DFT results

Q: What does transition-state theory on HSE06-D3(BJ)//r²SCAN+rVV10 give for the reaction O-H* + SiH3Cl → O-SiH3* + HCl on a-SiO$_{2}$ (4.1 OH/nm²) (1.45 nm² slab cell, gas phase at 10 Pa) (remark: r2SCAN+rVV10 missed its lab check on sticking probabilities; one patch of a glass that a learned potential made; the adsorbed and transition states count from slightly different forms of the surface; the reference surface relaxed to a lower form; the slab has a lower form)?
A: The log10 of the net turnover frequency in s⁻¹ at 150 °C, neglecting competing reactions is -6.1, the log10 of the net turnover frequency in s⁻¹ at 250 °C, neglecting competing reactions is -4.9, the log10 of the net turnover frequency in s⁻¹ at 350 °C, neglecting competing reactions is -4.0 and the log10 of the net turnover frequency in s⁻¹ at 450 °C, neglecting competing reactions is -3.4.